crystal  symmetry  case  method  remark  result
alpha-gallium nitride  -  fluorine in an interstitial position  r²SCAN, against HSE06's band edges  -  donor level below the CBM 2.62 eV; acceptor ionization energy 0.57 eV; depth of the deepest CTL from the closest band edge 0.57 eV
Li$_{2}$BeCl$_{4}$  Pnma, #62  hydrogen in an interstitial position  r²SCAN, against HSE06's band edges  -  donor level below the CBM 4.20 eV; depth of the deepest CTL from the closest band edge 3.62 eV; acceptor ionization energy 3.62 eV; formation energy of interstitial H⁺ with the Fermi level at the valence band maximum -1.15 eV
MgCdZn$_{2}$Se$_{4}$  I-42m, #121  nitrogen in an interstitial position  r²SCAN+rVV10, against HSE06's band edges  -  donor level below the CBM 1.85 eV; acceptor ionization energy 1.65 eV; depth of the deepest CTL from the closest band edge 0.78 eV
KSi$_{2}$P$_{3}$  C2/c, #15  aluminum incorporated on the silicon sublattice  r²SCAN, against HSE06's band edges  -  donor level below the CBM 1.36 eV; acceptor ionization energy 0.33 eV; depth of the deepest CTL from the closest band edge 0.33 eV
Mg$_{8}$ZnN$_{6}$  P6$_{3}$/mcm, #193  copper incorporated on the magnesium sublattice  r²SCAN, against HSE06's band edges  -  donor level below the CBM 1.51 eV; acceptor ionization energy 1.96 eV; depth of the deepest CTL from the closest band edge 0.67 eV
Hf$_{3}$O$_{3}$N$_{2}$  Cmcm, #63  aluminum incorporated on the hafnium sublattice  r²SCAN, against HSE06's band edges  -  donor level below the CBM 3.47 eV; acceptor ionization energy 1.11 eV; depth of the deepest CTL from the closest band edge 1.11 eV
K2NiF4-type calcium orthogermanate  -  iron incorporated on the germanium sublattice  r²SCAN, against HSE06's band edges  -  donor level below the CBM 3.57 eV; acceptor ionization energy 2.03 eV; depth of the deepest CTL from the closest band edge 2.03 eV
scandium(III) sulfide  Fddd, #70  beryllium incorporated on the scandium sublattice  r²SCAN, against HSE06's band edges  -  donor level below the CBM 1.46 eV; depth of the deepest CTL from the closest band edge 0.53 eV; Be acceptor binding energy measured from the VBM 0.53 eV
SrCa$_{2}$O$_{3}$  P-3m1, #164  silver in an interstitial position  r²SCAN, against HSE06's band edges  -  donor level below the CBM 0.48 eV; depth of the deepest CTL from the closest band edge 0.53 eV
ordered Cd$_{0.75}$Zn$_{0.25}$Te  I-42m, #121  nickel in an interstitial position  r²SCAN, against HSE06's band edges  -  donor level below the CBM 0.60 eV; depth of the deepest CTL from the closest band edge 0.60 eV
BaBi2O6  P-31m  Ar on Ba's site  r²SCAN, against HSE06's band edges  -  donor level below the CBM 1.38 eV; acceptor ionization energy 1.47 eV; depth of the deepest CTL from the closest band edge 1.38 eV
BaHfN$_{2}$  P4/nmm, #129  missing nitrogen atom  a hydrogen-like model (on r²SCAN's band mass)  a hydrogen-like estimate  donor level below the CBM 0.01 eV
zirconium tungstate  P2$_{1}$3, #198  iridium incorporated on the zirconium sublattice  r²SCAN, against HSE06's band edges  -  donor level below the CBM 3.30 eV; acceptor ionization energy 2.58 eV; depth of the deepest CTL from the closest band edge 2.58 eV
MgCd3S4  P-43m  As on S's site  r²SCAN+rVV10, against HSE06's band edges  -  donor level below the CBM 2.07 eV; acceptor ionization energy 1.29 eV; depth of the deepest CTL from the closest band edge 1.29 eV
m-hafnia  -  cobalt in an interstitial position  r²SCAN, against HSE06's band edges  -  donor level below the CBM 1.50 eV; acceptor ionization energy 4.57 eV; depth of the deepest CTL from the closest band edge 2.72 eV
ilmenite-type zinc metatitanate  R-3, #148  fluorine in an interstitial position  r²SCAN, against HSE06's band edges  -  donor level below the CBM 2.80 eV; acceptor ionization energy 1.97 eV; depth of the deepest CTL from the closest band edge 1.97 eV
La$_{3}$RhO$_{6}$  R-3, #148  hydrogen in an interstitial position  r²SCAN, against HSE06's band edges  -  donor level below the CBM 1.35 eV; depth of the deepest CTL from the closest band edge 1.35 eV; acceptor ionization energy 2.49 eV; formation energy of interstitial H⁺ with the Fermi level at the valence band maximum -0.74 eV
8H-silicon carbide  P6$_{3}$mc, #186  cobalt incorporated on the silicon sublattice  r²SCAN, against HSE06's band edges  -  donor level below the CBM 1.30 eV; acceptor ionization energy 1.79 eV; depth of the deepest CTL from the closest band edge 1.30 eV; defect emission peak energy 1.08 eV; classical energy barrier to non-radiative capture at the defect 1.09 eV
Y3Ga5O12  Ia-3d  interstitial N  r²SCAN, against HSE06's band edges  -  donor level below the CBM 3.35 eV; acceptor ionization energy 3.30 eV; depth of the deepest CTL from the closest band edge 2.05 eV
MgGaAlO4  P4122  Ga on Al's site  r²SCAN, against HSE06's band edges  -  donor level below the CBM 4.90 eV; depth of the deepest CTL from the closest band edge 0.69 eV
c-indium(III) oxide  -  oxygen self-interstitial  r²SCAN, against HSE06's band edges  -  donor level below the CBM 1.60 eV; acceptor ionization energy 2.37 eV; depth of the deepest CTL from the closest band edge 1.00 eV
CdI2-type silicon disulfide  -  iron incorporated on the silicon sublattice  r²SCAN+rVV10, against HSE06's band edges  -  donor level below the CBM 1.92 eV; acceptor ionization energy 1.23 eV; depth of the deepest CTL from the closest band edge 0.99 eV
ordered Sc$_{0.125}$Ga$_{0.875}$N  Cm, #8  nickel in an interstitial position  r²SCAN, against HSE06's band edges  -  donor level below the CBM 0.97 eV; depth of the deepest CTL from the closest band edge 1.58 eV
AgHg$_{2}$AlS$_{4}$  I-42m, #121  cobalt incorporated on the aluminum sublattice  r²SCAN, against HSE06's band edges  -  donor level below the CBM 1.16 eV; acceptor ionization energy 0.84 eV; depth of the deepest CTL from the closest band edge 0.73 eV
Cu2HgSnSe3S  Cm  interstitial Al  a hydrogen-like model (on r²SCAN's band mass)  a hydrogen-like estimate  donor level below the CBM 0.01 eV; depth of the deepest CTL from the closest band edge 0.05 eV
Sr$_{2}$Bi$_{2}$Se$_{5}$  P-3m1, #164  sodium in an interstitial position  a hydrogen-like model (on r²SCAN+rVV10's band mass)  a hydrogen-like estimate  donor level below the CBM 0.01 eV; depth of the deepest CTL from the closest band edge 0.01 eV
orthorhombic yttrium molybdate  Pbcn, #60  copper incorporated on the yttrium sublattice  r²SCAN, against HSE06's band edges  -  donor level below the CBM 4.74 eV; acceptor ionization energy 2.27 eV; depth of the deepest CTL from the closest band edge 2.27 eV
BiTaO4  P-1  interstitial Cu  r²SCAN, against HSE06's band edges  -  donor level below the CBM 0.72 eV; acceptor ionization energy 3.46 eV; depth of the deepest CTL from the closest band edge 1.97 eV
zinc orthotitanate  Imma, #74  lithium in an interstitial position  r²SCAN, against HSE06's band edges  -  donor level below the CBM 0.42 eV; depth of the deepest CTL from the closest band edge 0.42 eV
CdZn4Te4Se  Imm2  Ga on Zn's site  r²SCAN+rVV10, against HSE06's band edges  -  donor level below the CBM 0.30 eV; acceptor ionization energy 1.73 eV; depth of the deepest CTL from the closest band edge 0.30 eV
Sr$_{2}$Al$_{2}$O$_{5}$  Ima2, #46  tin incorporated on the aluminum sublattice  r²SCAN, against HSE06's band edges  -  donor level below the CBM 1.50 eV; acceptor ionization energy 3.07 eV; depth of the deepest CTL from the closest band edge 1.50 eV
monoclinic lanthanum dititanate  -  bromine in an interstitial position  r²SCAN, against HSE06's band edges  -  donor level below the CBM 2.16 eV; acceptor ionization energy 2.32 eV; depth of the deepest CTL from the closest band edge 2.16 eV